DFT results

cadmium manganese niobium oxide Cd₂MnNb₂O₈ (No. 15) by DFT (r2SCAN) => magnetic moment 0.00 Bohr magnetons per atom
ordered InP₀.₅As₀.₅ (No. 29) by mBJ (remark: doubtful: the gap is so narrow that the bands may be crossed or inverted) => calculated E_g 0.12 eV
PbSi7 (Pm), on the lattice of GeSi7 by GFN1-xTB (tight binding) => DOS within ~0.2 eV of E_F 0.163 states/eV per atom
ThSbSe (No. 129) by DFT (PBEsol) => atomic volume 25.8 Å3/atom
ordered Hf₀.₅Zr₀.₅MoC₂ (No. 12) by DFT (PBEsol) => lattice parameter along the a axis 10.51 Å, unit-cell parameter b 3.153 Å, length of lattice vector c 5.468 Å, density 9.483 g/cm^3, mean nearest-neighbor separation 2.204 Å, angle between the a and c axes of the conventional cell 99.98 degrees
indium gallium scandium antimonide InGaScSb₃ (No. 107) by DFT (PBE) => ΔH_f -0.25 eV/atom
intermetallic Fe₄CoNi₃ (No. 139), -1.5% uniaxial strain along [001] by DFT (PBEsol) => lattice parameter along the a axis 4.997 Å, length of lattice vector c 6.873 Å, density 8.871 g/cm^3, mean nearest-neighbor separation 2.464 Å, shortest Ni nearest-neighbour distance 2.464 Å, longest Ni–X distance (X = first-shell neighbor) 2.499 Å
HgZnSeTe (R3m) by DFT (PBEsol) => lattice parameter along the a axis 4.290 Å, length of lattice vector c 21.34 Å, density 6.919 g/cm^3, mean nearest-neighbor separation 2.593 Å